First-principles data

| Formula | Symmetry | Case | Theory | Electron affinity [eV] |
|---|---|---|---|---|
| Ca7FNbO17Si4 | Pc | (11-1) slab, a half layer of O termination above Ca, from the bulk band edges | r2SCAN meta-GGA | 1.89 |